DFT results

PBEsol gives PtNiCuAl3 in P3m1 (on the lattice of CoNiCuAl3) an average nearest-neighbor distance ⟨d$_{NN}$⟩ of 2.460 angstrom and a ⟨d⟩ from the Pt site to its 14 NNs of 2.667 angstrom.